Crystal & Space group & Case & Theory & Result \\
\hline
ScInF6 & R-3 & - & r2SCAN+rVV10 & magnetic moment 0.0 μB/atom \\
Lu$_3$Pt$_2$Ga$_9$ & No. 71 & - & r²SCAN & density 10.35 g/cm³; energy above competing phases 29 meV/atom; cohesive energy 4.25 eV/atom; states at Fermi level 0.26 per eV per atom \\
ZnInAsTe & Pmn21 & bands: hse06, direction: fastest, kelvin: 300, field: 100, length: 50 & ensemble Monte Carlo (on r2SCAN's valleys corrected by HSE06) & maximum drift velocity of electrons 1.96 10⁷ cm/s; field at which electrons reach 90% of their maximum velocity 5.1 kV/cm; field at the electrons' peak velocity 6.8 kV/cm; fall of the electrons' velocity between the field of its maximum and twice that field 34 %; drift velocity of electrons at 100 kV/cm 0.60 10⁷ cm/s; mean energy of electrons at 100 kV/cm 1.138 eV \\
La3AlO6 & Cmc21 & - & HSE & calculated least direct gap 5.89 eV; calculated band gap with spin-orbit coupling 5.84 eV; density 5.79 g/cm³; energy above competing phases 20 meV/atom \\
ZnAl$_2$GeN$_4$ & No. 31 & temperature: 300 & Boltzmann equation in r2SCAN & mean lattice thermal conductivity in r2SCAN at 300 K 71.5 W/(m K); lattice thermal conductivity in its worst direction at 300 K by the Boltzmann equation in r2SCAN 63.34 W/(m K); ratio of the best direction's lattice thermal conductivity to the worst's at 300 K by the Boltzmann equation in r2SCAN 1.20; mean width of the phonons, as a share of their frequency, at 300 K by the Boltzmann equation in r2SCAN 0.44 %; share of the lattice thermal conductivity that is tunnelling between modes at 300 K by the Boltzmann equation in r2SCAN 0.22 % \\
Li2TiTeO6 & Pnn2 & (101) surface & r²SCAN & surface energy 0.9 J/m2 \\
TiSn$_4$O$_{10}$ & No. 113 & - & r2SCAN+rVV10 & calculated least direct gap 2.11 eV \\
Hf$_4$C$_3$ & No. 12 & wavelength: 633, thickness: 10 & r²SCAN & least plasma energy over polarisations 3.09 eV; ratio of the second-greatest to the greatest of the three principal plasma energies 0.81; reflectance at 633 nm 43 %; plasmonic quality −ε1/ε2 at 633 nm 0.00; lightness L* 70; redness a* 1 \\